{"compound": "SbS2", "space_group": "C2/m", "method": "MACE-MPA-0 (machine-learned potential)", "remark": "doubtful: it includes the strain energy of another functional's geometry", "enthalpy of formation [eV per atom]": -0.17}
{"compound": "triclinic SrGe2O5", "space_group": "P-1, #2", "system": "silicon substitutional on germanium (Si_Ge) (site 1 of 3), on 1 of 8 sublattice sites", "method": "HSE06", "energy of substitution [eV]": -2.73}
{"compound": "rhombohedral Ta4SeS7", "space_group": "R3m, #160", "method": "LDA", "remark": "doubtful: it includes the strain energy of another functional's geometry", "enthalpy of formation [eV per atom]": -1.15}
{"compound": "trigonal IrAg2CuAl4 intermetallic", "space_group": "P3m1, #156", "system": "neutral iridium-on-aluminum antisite (Ir_Al) (next to 3 Ir), 32-site supercell, all Δμ = 0 relative to the elemental phases", "method": "TM", "remark": "doubtful: it includes the strain energy of another functional's geometry", "ΔE_f [eV]": 1.30}
{"compound": "tetragonal Mg5S4Se", "space_group": "I4/mmm, #139", "method": "rSCAN", "remark": "doubtful", "conduction-band effective mass [mₑ]": 0.34}
{"compound": "Ga3Al3N5P", "space_group": "Pm", "system": "neutral Ga vacancy (site 2 of 3), 24-atom cell", "method": "optB86b-vdW", "M_tot per cell [μB]": 0.983, "highest spin moment of any atom [μB]": 0.340}
{"compound": "Fe3PtNi4", "space_group": "I4/mmm", "system": "Ga substituting for Pt, 1 in 4", "method": "PBEsol+DMFT", "largest screened d-shell local moment in the paramagnetic phase [μB]": 2.400, "instantaneous d-shell moment (maximum over sites) [μB]": 2.678}
{"compound": "Zr2Sn intermetallic", "system": "(100)-oriented slab, thickness ≈ 8 Å, Al substituted for the outermost Sn", "method": "PBEsol", "N(E) within ~0.2 eV of E_F [states/eV per atom]": 1.370}
{"compound": "χ-WCo3", "system": "hafnium substitutional on tungsten (Hf_W), on 1 of 6 sublattice sites", "method": "HSE06", "N(E) within ~0.4 eV of E_F [states/eV per atom]": 0.337, "spin polarisation near the Fermi level [%]": 7.55}
{"compound": "trigonal Ca6Cu2Au intermetallic", "space_group": "P-31m, #162", "method": "PET-MAD-S 1.6 (machine-learned potential)", "enthalpy of formation [eV per atom]": -0.14}
{"compound": "triclinic Ag2ZnSnS3Te", "space_group": "P1, #1", "system": "bismuth substitutional on tellurium (Bi_Te), on 1 of 5 sublattice sites", "method": "MACE-MPA-0 (machine-learned potential)", "energy of substitution [eV]": 0.94}
{"compound": "rhombohedral Te3As4", "space_group": "R-3m, #166", "system": "neutral tellurium vacancy (V_Te) (6-fold site), periodic cell with 49 atoms", "method": "HSEsol", "N(E) within ~0.4 eV of E_F [states/eV per atom]": 0.321}